Calculated properties

1. gallium(III) antimonide-I, zinc interstitial (Zn_i), μ_i = μ_i(pure element) for every species: HSE06 (remark: an unsure finite-size correction; a lower state may be missing; not checked against measurements) defect formation energy E^f for a mid-gap Fermi level 2.04 eV, most stable charge state with the Fermi level at midgap 1 e, defect formation energy of the +1 charge state for E_F at the valence band edge 1.60 eV, defect formation energy of the 0 charge state for E_F at the valence band edge 2.05 eV
2. zinc-blende GeSi [F-43m], palladium on the silicon site (PdSi), μ_i = μ_i(pure element) for every species: HSE06 (remark: a hybrid suits this metal reservoir poorly; not checked against measurements) defect formation energy E^f for a mid-gap Fermi level 1.10 eV, most stable charge state with the Fermi level at midgap 0.00 e, defect formation energy of the 0 charge state for E_F at the valence band edge 1.10 eV, defect formation energy of the -1 charge state for E_F at the valence band edge 1.86 eV